First-principles data

bare GaAs(110) surface, surface As atom (bonded to 3 Ga, and to Ta of the adsorbate; 0.1 Å below the adsorbate-free surface's top heavy atom) beside intact adsorbed Ta(NMe2)5, areal coverage of 0.74 per square nanometer by HSE06 ΔSCF on r2SCAN+rVV10 geometries (remark: its lab check passed, but had no case like this) → binding energy offset of the arsenic 3d5/2 photoemission peak from the substrate's own peak -0.29 eV
HfZrO4 (Pc), F on O's site next to Si on Hf's site, polar orthorhombic phase, Hf and Zr in alternate (001) planes, charge 0, spin 1/2, on the O site with 2 Hf and 1 Zr at a mean 2.11 Å, about C1 symmetry by DD-PBE0 on HSE06 geometries (remark: this charge is never the stable one) → total fluorine spin population 0.04 electrons, total hafnium spin population 0.02 electrons, total oxygen spin population 0.31 electrons, total silicon spin population 0.59 electrons, total zirconium spin population 0.04 electrons
Re diffusion in Ir (bulk) by RPBE (remark: the same calculation in r2SCAN missed its lab check; not relaxed in its magnetic state) → activation energy for diffusion (including any defect formation energy) 4.78 eV
amorphous indium gallium oxide with an atomic In:Ga ratio of 1:5, metal atom (of those within 4 Å) whose 1s level changes most at an O vacancy (charge +2) by r²SCAN (remark: such values missed their lab check, which had only other elements; a learned potential made the glass; some sites aren't minima in HSE06; most sites include a lasting rearrangement of the glass) → mean absolute nuclear quadrupole coupling constant C_Q of indium-115 across 6 sites where that atom is indium 258 MHz, lowest absolute value of C_Q(¹¹⁵In) across 6 sites occupied by indium 166 MHz, ¹¹⁵In quadrupole coupling e²qQ/h (C_Q), largest magnitude among 6 sites occupied by In 372 MHz, 1σ spread in the magnitude of C_Q(¹¹⁵In) across 6 In sites 88 MHz
a Ge dangling bond (backed by two Ge and one O) near the interface of HfO2 on Ge(001), 0.4 Å into the Ge from interface 2, the lower (001) face of Ge against HfO2, total charge 0, reaction: Ge• + H2O → Ge-OH + H by LC-ωPBE (remark: one path at one site in one model; the start was held apart, and is no minimum; the released atom ends up bonded, not free; may include a change elsewhere in the stack; more than one step, with one saddle converged; the path dips below its start; not checked against measurements) → ΔE‡ (forward) 0.79 eV
4H-silicon carbide, boron on the carbon site neighboring aluminum on the silicon site (BC–AlSi), 4H polytype, charge -1, spin 1/2, on the hexagonal site of Si and the quasi-cubic site of C, about Cs symmetry, nucleus: B with 3 Si at 1.91 Å and 1 Al at 2.12 Å, part of the defect and with the most spin by r2SCAN on HSE06 geometries (remark: in a test radical the isotropic part was over 25% off the all-electron value) → isotropic component of the boron-11 hyperfine interaction 42.8 MHz, b(¹¹B) (A∥ = a + 2b) 31.7 MHz
Ag at the (112̄3)[11̄00] symmetric tilt grain boundary of hcp Ru, 0.83 nm² per solute atom by RPBE (remark: only its sign in r2SCAN was checked against measurements) → Rice-Wang change in work of separation per solute atom, solute at its most stable site on either fracture surface (negative if embrittling) -1.41 eV
amorphous indium gallium oxide with an atomic In:Ga ratio of 1:2, O atom (bonded to 3 Ga; 3.23 Å from the defect) at interstitial H (charge +1; as a hydroxyl; nearest metals Ga at 2.6 Å, Ga at 2.6 Å, Ga at 2.7 Å, Ga at 3.1 Å and In at 3.3 Å) by r²SCAN (remark: not checked against measurements; a learned potential made the glass; includes a lasting rearrangement of the glass; without the cell's charged background, about 0.2 eV higher per unit of positive charge; with the core hole its sign may differ) → initial-state O 1s core-level binding energy shift relative to the O average in the defect-free film 0.49 eV, O 1s binding energy shift in the initial-state approximation, relative to the same atom without the defect 0.17 eV
amorphous SiO2 with 4.1 OH per nm², band of the antisymmetric Si-O stretch of OH bonded to Si (mixed with the bend of OH bonded to Si; one mode per cell) at the reacting site before the step O-H* + HfCl4 → O-HfCl3* + HCl, 1.5 nm² cell by PBEsol (remark: one small patch, and a learned potential made the glass) → average bond length for the stretching mode 1.619 Å
ferroelectric o-phase (Pca21) Hf₀.₅Zr₀.₅O₂ (001) layer between two grounded N-terminated MoN (0001) contacts, 8-cation-layer film, cation-ordered, MoN electrodes (NiAs structure) strained to the film's lattice, monodomain, sharp interfaces, polarization referenced to the cubic fluorite phase by self-consistent HSE06 on r2SCAN+rVV10 geometries (remark: not checked against measurements; the electrode is strained by up to 8.1%; an electrode reconstructed; a hybrid is unreliable in the metal) → internal electric field along the film normal (positive along the polarization) 4.2 MV/cm
SiIOC(CH₃)(CHC(CH₃)(O))* → SiOC(CH₃)(CHC(CH₃)(O))* + I* on Ni/Si-terminated NiSi(010) (axes b < a < c) by harmonic transition-state theory on r2SCAN+rVV10//rev-vdW-DF2 (remark: the same calculation in rev-vdW-DF2 missed its lab check on barriers; the saddle has no imaginary mode on a rigid slab) → lg(k_fwd/s⁻¹) at 200 °C 4.6, lg(k_fwd/s⁻¹) at 300 °C 6.1, lg(k_fwd/s⁻¹) at 400 °C 7.2, base-10 logarithm of the per-site reverse rate constant in s⁻¹ at 300 °C and unit coverages 6.0
H-decorated P_Si near the interface of a HfO₂/SiO₂ stack on Si₀.₇₅Ge₀.₂₅(001) strained to the Si lattice, 7.3 Å into Si₀.₇₅Ge₀.₂₅ from interface 1 (top (001) face of Si₀.₇₅Ge₀.₂₅, in contact with SiO₂) by HSE06 (remark: one site in one model; this method missed its lab check) → isotropic P3̄1 hyperfine coupling of the atom with the largest spin density, charge state +1 355.5 MHz